We ran HSE06 on antifluorite K<sub>2</sub>O and found that its calculated minimum direct energy gap is 3.78 eV.